Simulation summary

According to r²SCAN, Gd,Ti-codoped polar orthorhombic (Pca2_1) HfO₂ with Gd on 12.5% and Ti on 6.25% of the cation sites and compensating vacancies on 3.12% of the O sites (stress-free, one quasi-random Hf26Gd4Ti2O62 cell, single domain, axis 1 the long one and 3 along the polarization as counted from fluorite) (remark: not checked against measurements; the polar phase is strongly distorted) has a stiffness tensor element c11 of 354 GPa, a stiffness tensor element c22 of 389 GPa, a stiffness tensor element c33 of 392 GPa, a stiffness tensor element c23 of 129 GPa, a stiffness tensor element c13 of 109 GPa and a stiffness tensor element c12 of 141 GPa. According to PBEsol, wurtzite GaN with Gd on 16.7% of the cation sites (stress-free, one quasi-random Ga40Gd8N48 cell, single domain) (remark: not checked against measurements) has a stiffness tensor element c11 of 269 GPa, a stiffness tensor element c12 of 125 GPa, a stiffness tensor element c13 of 108 GPa, a stiffness tensor element c33 of 271 GPa and a stiffness tensor element c44 of 70 GPa. At the LDA level, Ti-substituted Pca2₁ HfO₂, 6.25% of cation sites ((111) film at +2% biaxial strain, one quasi-random Hf30Ti2O64 cell, single domain, axis 1 the long one and 3 along the polarization as counted from fluorite) (remark: not checked against measurements) shows a stiffness tensor element c11 of 309 GPa, a stiffness tensor element c22 of 382 GPa, a stiffness tensor element c33 of 382 GPa, a stiffness tensor element c23 of 113 GPa, a stiffness tensor element c13 of 80 GPa and a stiffness tensor element c12 of 105 GPa. At the r2SCAN+rVV10 level, wurtzite Ga0.75Sc0.25N with Al on 33.3% of the cation sites (stress-free, one quasi-random Ga20Al16Sc12N48 cell, single domain) (remark: not checked against measurements) shows a stiffness tensor element c11 of 315 GPa, a stiffness tensor element c12 of 146 GPa, a stiffness tensor element c13 of 124 GPa, a stiffness tensor element c33 of 263 GPa and a stiffness tensor element c44 of 90 GPa. At the LDA level, wz-AlN:Zn,Si with 16.7% Zn and 16.7% Si as percentages of all cation sites ((0001) film at +1% biaxial strain, one quasi-random Al32Zn8Si8N48 cell, single domain) (remark: not checked against measurements) shows a stiffness tensor element c11 of 362 GPa, a stiffness tensor element c12 of 126 GPa, a stiffness tensor element c13 of 110 GPa, a stiffness tensor element c33 of 356 GPa and a stiffness tensor element c44 of 108 GPa. According to r2SCAN+rVV10, polar orthorhombic (Pca21) ZrO2 with Ce on 6.25% of the cation sites ((001) film at -2% biaxial strain, one quasi-random Zr30Ce2O64 cell, single domain, axis 1 the long one and 3 along the polarization as counted from fluorite) (remark: not checked against measurements) has a stiffness tensor element c11 of 430 GPa, a stiffness tensor element c22 of 387 GPa, a stiffness tensor element c33 of 400 GPa, a stiffness tensor element c23 of 148 GPa, a stiffness tensor element c13 of 139 GPa and a stiffness tensor element c12 of 195 GPa. According to r2SCAN+rVV10, Al,Ce-codoped polar orthorhombic (Pca2_1) HfO₂ with Al on 12.5% and Ce on 6.25% of the cation sites and compensating vacancies on 3.12% of the O sites (stress-free, one quasi-random Hf26Al4Ce2O62 cell, single domain, axis 1 the long one and 3 along the polarization as counted from fluorite) (remark: not checked against measurements) has a stiffness tensor element c11 of 331 GPa, a stiffness tensor element c22 of 354 GPa, a stiffness tensor element c33 of 349 GPa, a stiffness tensor element c23 of 114 GPa, a stiffness tensor element c13 of 96 GPa and a stiffness tensor element c12 of 125 GPa. At the PBEsol level, Be-substituted wurtzite ZnO (16.7% cation-site substitution) (stress-free, one quasi-random Zn40Be8O48 cell, single domain) (remark: not checked against measurements) shows a stiffness tensor element c11 of 222 GPa, a stiffness tensor element c12 of 124 GPa, a stiffness tensor element c13 of 110 GPa, a stiffness tensor element c33 of 238 GPa and a stiffness tensor element c44 of 45 GPa. At the LDA level, Hf₀.₅Zr₀.₅O₂:Y (Pca2₁, 12.5% cation-site substitution, 3.12% of O sites vacant for charge balance) ((001) film at +2% biaxial strain, one quasi-random Hf14Zr14Y4O62 cell, single domain, axis 1 the long one and 3 along the polarization as counted from fluorite) (remark: not checked against measurements) shows a stiffness tensor element c11 of 298 GPa, a stiffness tensor element c22 of 358 GPa, a stiffness tensor element c33 of 350 GPa, a stiffness tensor element c23 of 120 GPa, a stiffness tensor element c13 of 109 GPa and a stiffness tensor element c12 of 107 GPa. At the HSE06 level, the polar Pca2₁ phase of ZrO₂ with 6.25 cat.% Al and F on 3.12% of anion sites (stress-free, one quasi-random Zr30Al2O62F2 cell, single domain, axis 1 the long one and 3 along the polarization as counted from fluorite) (remark: not checked against measurements) shows a stiffness tensor element c11 of 293 GPa, a stiffness tensor element c22 of 388 GPa, a stiffness tensor element c33 of 391 GPa, a stiffness tensor element c23 of 131 GPa, a stiffness tensor element c13 of 84 GPa and a stiffness tensor element c12 of 112 GPa. At the r²SCAN level, polar orthorhombic (Pca21) HfO2 with Ba on 3.12% of the cation sites and compensating vacancies on 1.56% of the O sites ((001) film at 0% biaxial strain, one quasi-random Hf31BaO63 cell, single domain, axis 1 the long one and 3 along the polarization as counted from fluorite) (remark: not checked against measurements) shows a stiffness tensor element c11 of 363 GPa, a stiffness tensor element c22 of 378 GPa, a stiffness tensor element c33 of 383 GPa, a stiffness tensor element c23 of 122 GPa, a stiffness tensor element c13 of 104 GPa and a stiffness tensor element c12 of 133 GPa. According to r²SCAN, the polar o-phase of HfO₂ (Pca2₁) ((101) film at +2% biaxial strain, single domain, axis 1 the long one and 3 along the polarization as counted from fluorite) (remark: not checked against measurements) has a stiffness tensor element c11 of 303 GPa, a stiffness tensor element c22 of 405 GPa, a stiffness tensor element c33 of 394 GPa, a stiffness tensor element c23 of 117 GPa, a stiffness tensor element c13 of 78 GPa and a stiffness tensor element c12 of 98 GPa. At the PBEsol level, La-doped wurtzite Zn₀.₆₇Mg₀.₃₃O with La on 12.5% of cation sites and charge-compensating vacancies on 6.25% of cation sites (stress-free, one quasi-random Zn23Mg16La6O48 cell, single domain) (remark: not checked against measurements) shows a stiffness tensor element c11 of 144 GPa, a stiffness tensor element c12 of 84 GPa, a stiffness tensor element c13 of 73 GPa, a stiffness tensor element c33 of 147 GPa and a stiffness tensor element c44 of 34 GPa. At the HSE06 level, Ga-substituted wurtzite Al₀.₆₇Sc₀.₃₃N (50% cation-site substitution) (stress-free, one quasi-random Ga24Sc16Al8N48 cell, single domain) (remark: not checked against measurements) shows a stiffness tensor element c11 of 298 GPa, a stiffness tensor element c12 of 141 GPa, a stiffness tensor element c13 of 125 GPa, a stiffness tensor element c33 of 236 GPa and a stiffness tensor element c44 of 86 GPa. According to LDA, the polar Pca2₁ phase of ZrO₂ with 3.12 cat.% Ca and 6.25 cat.% Ta (stress-free, one quasi-random Zr29Ta2CaO64 cell, single domain, axis 1 the long one and 3 along the polarization as counted from fluorite) (remark: not checked against measurements) has a stiffness tensor element c11 of 395 GPa, a stiffness tensor element c22 of 386 GPa, a stiffness tensor element c33 of 365 GPa, a stiffness tensor element c23 of 131 GPa, a stiffness tensor element c13 of 126 GPa and a stiffness tensor element c12 of 163 GPa. At the r2SCAN+rVV10 level, the polar Pca2₁ phase of HfO₂ with 6.25 cat.% Gd and 6.25 cat.% Nb (stress-free, one quasi-random Hf28Gd2Nb2O64 cell, single domain, axis 1 the long one and 3 along the polarization as counted from fluorite) (remark: not checked against measurements) shows a stiffness tensor element c11 of 386 GPa, a stiffness tensor element c22 of 404 GPa, a stiffness tensor element c33 of 388 GPa, a stiffness tensor element c23 of 131 GPa, a stiffness tensor element c13 of 115 GPa and a stiffness tensor element c12 of 150 GPa. At the HSE06 level, wurtzite AlN with B on 8.33% of the cation sites and Lu on 8.33% of the cation sites (stress-free, one quasi-random Al40B4Lu4N48 cell, single domain) (remark: not checked against measurements) shows a stiffness tensor element c11 of 358 GPa, a stiffness tensor element c12 of 137 GPa, a stiffness tensor element c13 of 123 GPa, a stiffness tensor element c33 of 338 GPa and a stiffness tensor element c44 of 109 GPa. According to LDA, wz-GaN:Ca,Zr with 12.5% Ca and 12.5% Zr as percentages of all cation sites (stress-free, one quasi-random Ga36Ca6Zr6N48 cell, single domain) (remark: not checked against measurements) has a stiffness tensor element c11 of 269 GPa, a stiffness tensor element c12 of 135 GPa, a stiffness tensor element c13 of 115 GPa, a stiffness tensor element c33 of 243 GPa and a stiffness tensor element c44 of 71 GPa. At the LDA level, ZrO₂:Sr (Pca2₁, 6.25% cation-site substitution, 3.12% of O sites vacant for charge balance) ((001) film at +2% biaxial strain, one quasi-random Zr30Sr2O62 cell, single domain, axis 1 the long one and 3 along the polarization as counted from fluorite) (remark: not checked against measurements) shows a stiffness tensor element c11 of 286 GPa, a stiffness tensor element c22 of 328 GPa, a stiffness tensor element c33 of 313 GPa, a stiffness tensor element c23 of 104 GPa, a stiffness tensor element c13 of 96 GPa and a stiffness tensor element c12 of 98 GPa. According to r2SCAN+rVV10, the polar o-phase of ZrO₂ (Pca2₁) ((111) film at +2% biaxial strain, single domain, axis 1 the long one and 3 along the polarization as counted from fluorite) (remark: not checked against measurements) has a stiffness tensor element c11 of 302 GPa, a stiffness tensor element c22 of 371 GPa, a stiffness tensor element c33 of 369 GPa, a stiffness tensor element c23 of 114 GPa, a stiffness tensor element c13 of 80 GPa and a stiffness tensor element c12 of 106 GPa. According to HSE06, the polar Pca2₁ phase of ZrO₂ with 12.5 cat.% Y and compensating vacancies on 3.12% of O sites, the Y filling adjacent cation planes perpendicular to b in turn (stress-free, Zr28Y4O62 cell, single domain, axis 1 the long one and 3 along the polarization as counted from fluorite) (remark: not checked against measurements; the polar phase is strongly distorted) has a stiffness tensor element c11 of 325 GPa, a stiffness tensor element c22 of 397 GPa, a stiffness tensor element c33 of 393 GPa, a stiffness tensor element c23 of 129 GPa, a stiffness tensor element c13 of 96 GPa and a stiffness tensor element c12 of 116 GPa. At the LDA level, Hf₀.₅Zr₀.₅O₂ in the polar orthorhombic Pca2_1 structure doped with Ge at 6.25% of cation sites and containing uncompensated O vacancies at 1.56% of O sites (stress-free, one quasi-random Hf15Zr15Ge2O63 cell, single domain, axis 1 the long one and 3 along the polarization as counted from fluorite) (remark: not checked against measurements) shows a stiffness tensor element c11 of 372 GPa, a stiffness tensor element c22 of 371 GPa, a stiffness tensor element c33 of 365 GPa, a stiffness tensor element c23 of 127 GPa, a stiffness tensor element c13 of 118 GPa and a stiffness tensor element c12 of 145 GPa. At the r²SCAN level, wz-AlN:Mg,Zr with 8.33% Mg and 8.33% Zr as percentages of all cation sites ((0001) film at +2% biaxial strain, one quasi-random Al40Mg4Zr4N48 cell, single domain) (remark: not checked against measurements) shows a stiffness tensor element c11 of 323 GPa, a stiffness tensor element c12 of 115 GPa, a stiffness tensor element c13 of 111 GPa, a stiffness tensor element c33 of 249 GPa and a stiffness tensor element c44 of 117 GPa. According to LDA, ZrO₂:Ca (Pca2₁, 9.38% cation-site substitution, 4.69% of O sites vacant for charge balance) (stress-free, one quasi-random Zr29Ca3O61 cell, single domain, axis 1 the long one and 3 along the polarization as counted from fluorite) (remark: not checked against measurements; the polar phase is strongly distorted) has a stiffness tensor element c11 of 337 GPa, a stiffness tensor element c22 of 370 GPa, a stiffness tensor element c33 of 366 GPa, a stiffness tensor element c23 of 134 GPa, a stiffness tensor element c13 of 119 GPa and a stiffness tensor element c12 of 137 GPa. At the r2SCAN+rVV10 level, B-substituted wurtzite GaN (8.33% cation-site substitution) ((0001) film at +3% biaxial strain, one quasi-random Ga44B4N48 cell, single domain) (remark: not checked against measurements) shows a stiffness tensor element c11 of 323 GPa, a stiffness tensor element c12 of 93 GPa, a stiffness tensor element c13 of 91 GPa, a stiffness tensor element c33 of 362 GPa and a stiffness tensor element c44 of 106 GPa. According to HSE06, the polar Pca2₁ phase of Hf₀.₅Zr₀.₅O₂ with 12.5 cat.% In and 12.5 cat.% Ta (stress-free, one quasi-random Hf12Zr12In4Ta4O64 cell, single domain, axis 1 the long one and 3 along the polarization as counted from fluorite) (remark: not checked against measurements) has a stiffness tensor element c11 of 275 GPa, a stiffness tensor element c22 of 388 GPa, a stiffness tensor element c33 of 378 GPa, a stiffness tensor element c23 of 124 GPa, a stiffness tensor element c13 of 69 GPa and a stiffness tensor element c12 of 109 GPa. According to LDA, Gd-substituted wurtzite Ga₀.₇₅Sc₀.₂₅N (8.33% cation-site substitution) (stress-free, one quasi-random Ga32Sc12Gd4N48 cell, single domain) (remark: not checked against measurements) has a stiffness tensor element c11 of 270 GPa, a stiffness tensor element c12 of 146 GPa, a stiffness tensor element c13 of 124 GPa, a stiffness tensor element c33 of 225 GPa and a stiffness tensor element c44 of 71 GPa. According to r2SCAN+rVV10, Hf₀.₅Zr₀.₅O₂:Ba (Pca2₁, 6.25% cation-site substitution, 3.12% of O sites vacant for charge balance) (stress-free, one quasi-random Hf15Zr15Ba2O62 cell, single domain, axis 1 the long one and 3 along the polarization as counted from fluorite) (remark: not checked against measurements) has a stiffness tensor element c11 of 351 GPa, a stiffness tensor element c22 of 325 GPa, a stiffness tensor element c33 of 337 GPa, a stiffness tensor element c23 of 106 GPa, a stiffness tensor element c13 of 103 GPa and a stiffness tensor element c12 of 128 GPa. According to PBEsol, HfO₂:La (Pca2₁, 6.25% cation-site substitution, 1.56% of O sites vacant for charge balance) ((111) film at 0% biaxial strain, one quasi-random Hf30La2O63 cell, single domain, axis 1 the long one and 3 along the polarization as counted from fluorite) (remark: not checked against measurements) has a stiffness tensor element c11 of 352 GPa, a stiffness tensor element c22 of 362 GPa, a stiffness tensor element c33 of 364 GPa, a stiffness tensor element c23 of 124 GPa, a stiffness tensor element c13 of 112 GPa and a stiffness tensor element c12 of 139 GPa. According to HSE06, wurtzite AlN with O on 12.5% of the anion sites and compensating vacancies on 4.17% of the cation sites (stress-free, Al46N42O6 cell, single domain) (remark: not checked against measurements) has a stiffness tensor element c11 of 367 GPa, a stiffness tensor element c12 of 128 GPa, a stiffness tensor element c13 of 104 GPa, a stiffness tensor element c33 of 345 GPa and a stiffness tensor element c44 of 113 GPa. According to r²SCAN, ZrO₂:Ca (Pca2₁, 3.12% cation-site substitution, 1.56% of O sites vacant for charge balance) ((111) film at -3% biaxial strain, one quasi-random Zr31CaO63 cell, single domain, axis 1 the long one and 3 along the polarization as counted from fluorite) (remark: not checked against measurements) has a stiffness tensor element c11 of 402 GPa, a stiffness tensor element c22 of 389 GPa, a stiffness tensor element c33 of 375 GPa, a stiffness tensor element c23 of 130 GPa, a stiffness tensor element c13 of 137 GPa and a stiffness tensor element c12 of 172 GPa. At the PBEsol level, AlN in the wurtzite structure ((0001) film at +2% biaxial strain, single domain) (remark: not checked against measurements) shows a stiffness tensor element c11 of 344 GPa, a stiffness tensor element c12 of 109 GPa, a stiffness tensor element c13 of 105 GPa, a stiffness tensor element c33 of 295 GPa and a stiffness tensor element c44 of 118 GPa.